According to HSE06 ΔSCF on r2SCAN+rVV10 geometries, a Xe atom (no bond to the surface) of reacted XeF2 (split into Xe (with no bond to the surface) and 2 × F (on Si)) on dimerized Si(100) (2×1) fully covered by OH/H pairs, one per dimer, with the OH groups in line along one side of the row (areal coverage of 0.85 per square nanometer) (remark: not checked against measurements; other products may be lower) has a core-level Xe 3d5/2 binding-energy shift (relative to Xe bonded to 2 F in gaseous XeF2) of -4.98 eV.

At the PBEsol ΔSCF on r2SCAN+rVV10 geometries level, a Xe atom (no bond to the surface) of reacted XeF2 (split into Xe (with no bond to the surface) and 2 × F (on Zr)) on hydroxylated m-ZrO$_2$($\bar{1}$11) at a bridging OH coverage of 4.5 nm⁻² (areal coverage of 0.75 per square nanometer) (remark: not checked against measurements; other products may be lower) shows a core-level Xe 3d5/2 binding-energy shift (relative to Xe bonded to 2 F in gaseous XeF2) of -4.36 eV.